When Ni-site Ag (site 1 of 2) in monoclinic Hf<sub>2</sub>ZrNi<sub>2</sub>Si<sub>3</sub> (C2/m) (substituted fraction x = 1/12) is calculated with vdW-DF2, the density of states within about 0.4 eV of the Fermi level is 0.506 states/eV per atom. We ran r2SCAN+SOC on a neutral Ca monovacancy (site 2 of 2) in hexagonal CaSb (P-62m) (36-atom cell, Sb-rich growth conditions) (remark: doubtful: it includes the strain energy of another functional's geometry) and found that its formation energy is 1.6 eV. We ran r2SCAN+rVV10 on Sn-site Ge in hexagonal Mg<sub>3</sub>RuPd<sub>2</sub>Sn<sub>3</sub> (P-62m) (substituted fraction x = 1/9) and found that its density of states within about 0.4 eV of the Fermi level is 0.400 states/eV per atom. We ran DFT-PBEsol on hexagonal KMo<sub>3</sub>Te<sub>3</sub> (P6<sub>3</sub>/m) and found that its shear modulus (Hill average) is 19.16 GPa, its Young's modulus (Hill average) is 47.71 GPa, its elastic constant C11 is 34.00 GPa, its elastic constant C12 is 14.47 GPa, its elastic constant C13 is 14.53 GPa and its elastic constant C33 is 192.5 GPa. We ran DFT-PBEsol on a (100) film of Nb<sub>2</sub>Se (around 14 angstroms thick, outermost niobium swapped out for antimony) and found that its density of states within about 0.2 eV of the Fermi level is 0.449 states/eV per atom. We ran PET-OMat-S (machine-learned potential) on orthorhombic ordered Si<sub>0.75</sub>Ge<sub>0.25</sub>O<sub>2</sub> (P2<sub>1</sub>2<sub>1</sub>2) and found that its energy of mixing from SiO2 and GeO2 in the P212121 structure is 9.947 meV/atom. We ran r2SCAN+SOC on a neutral La interstitial in hexagonal LaAg<sub>3</sub>Zn<sub>2</sub> (P6/mmm) (36-atom supercell) (remark: doubtful: a label or description may not fit the structure that was computed) and found that its density of states within about 0.4 eV of the Fermi level is 0.466 states/eV per atom. When Mg-site Sn (next to 3 Ga, 2 Mg and 3 Zn) in hexagonal Mg<sub>10</sub>Zn<sub>3</sub>Ga<sub>3</sub> (P-62m) (substituted fraction x = 1/20) is calculated with DFT-HSE06 (remark: doubtful), the density of states within about 0.4 eV of the Fermi level is 0.305 states/eV per atom. When the tetragonal CaAuBi<sub>2</sub> (100) surface (P4/nmm) (d<sub>slab</sub> = 11.7 Å) is calculated with DFT-PBEsol, the density of states within about 0.2 eV of the Fermi level is 0.495 states/eV per atom. When a neutral Ca-on-Co antisite defect in monoclinic CaCoAsO<sub>4</sub>F (C2/c) (32-atom supercell) is calculated with TPSSh, the calculated widest gap near the Fermi level is 3.195 eV, the calculated gap between filled and empty levels is 3.195 eV, the net spin moment of the cell is 9 μB and the largest spin moment on one atom is 2.706 μB. We ran mBEEF on the (110) surface of Al2SiTe (I-42d) (6.3 Å film) and found that its calculated band gap is 0.3 eV. We ran BEEF-vdW on a neutral Al vacancy in Co2AlGe2 (P-3m1) (30-atom cell, from the pure elements) (remark: doubtful: it includes the strain energy of another functional's geometry) and found that its formation energy is 1.9 eV. We ran r2SCAN+D3(BJ) on the cubic MgYPdAg (110) surface (F-43m) (d<sub>slab</sub> = 7.2 Å) and found that its surface energy is 1.3 J/m2. We ran PBEsol+D3(BJ) on monoclinic K<sub>2</sub>Hg<sub>2</sub>SO<sub>3</sub>Cl<sub>4</sub> (P2<sub>1</sub>/m) and found that its formation energy is -1.6 eV/atom. When La-site Lu in orthorhombic LaY<sub>2</sub>AlO<sub>6</sub> (Pmn2<sub>1</sub>) (substituted fraction x = 1/4) is calculated with DFT-HSE06, the calculated widest gap near the Fermi level is 5.035 eV and the calculated gap between filled and empty levels is 5.035 eV. When Er substituting for Cr in C40 CrSi2 (P6222) (1 in 9) is calculated with PBEsol+SOC (remark: doubtful), the net spin moment of the cell is 2.163 μB, the largest spin moment on one atom is 2.438 μB and the largest orbital moment on one atom, in size is 2.846 μB.